DFT-r2SCAN gives Nb4AuC2Se (P-6m2) an electric field gradient Vzz at Au of -34.9 ×10²¹ V/m², an asymmetry parameter of the electric field gradient at Au of 0.00, a magnitude of the Au quadrupole coupling constant of 461 MHz, a highest ν_NQR(Au) of 231 MHz and an electric field gradient Vzz at C of 0.16 ×10²¹ V/m².

DFT-r2SCAN gives Y3Co2Pt (P4/mmm) an electric field gradient Vzz at Pt of -13.6 ×10²¹ V/m² and an asymmetry parameter of the electric field gradient at Pt of 0.00.

DFT-r2SCAN gives La6IrGa2 (Amm2, no. 38) an electric field gradient Vzz at Ir of 13.1 ×10²¹ V/m², an asymmetry parameter of the electric field gradient at Ir of 0.54, a magnitude of the Ir quadrupole coupling constant of 258 MHz and a highest ν_NQR(Ir) of 135 MHz.

r2SCAN+rVV10 predicts that Na3OsBr8 (C222, no. 21) has an electric field gradient Vzz at Os of -1.84 ×10²¹ V/m², an asymmetry parameter of the electric field gradient at Os of 0.66, a magnitude of the Os quadrupole coupling constant of 38.2 MHz and a highest ν_NQR(Os) of 20.5 MHz.

DFT-r2SCAN predicts that Sr2PtGe3 (Fmmm, no. 69) has an electric field gradient Vzz at Pt of 29.8 ×10²¹ V/m² and an asymmetry parameter of the electric field gradient at Pt of 0.03.

DFT-r2SCAN predicts that SrAu2S4 (I41/a, no. 88) has an electric field gradient Vzz at Au of 24.5 ×10²¹ V/m² and an asymmetry parameter of the electric field gradient at Au of 0.23.

DFT-r2SCAN predicts that LaMgAuGe2 (I-4m2, no. 119) has an electric field gradient Vzz at Au of -3.68 ×10²¹ V/m², an asymmetry parameter of the electric field gradient at Au of 0.00, a magnitude of the Au quadrupole coupling constant of 48.7 MHz and a highest ν_NQR(Au) of 24.3 MHz.

DFT-r2SCAN predicts that Pd3AgAu3 (P63/m, no. 176) has an electric field gradient Vzz at Au of -2.08 ×10²¹ V/m², an asymmetry parameter of the electric field gradient at Au of 0.77, a magnitude of the Au quadrupole coupling constant of 27.6 MHz and a highest ν_NQR(Au) of 15.1 MHz.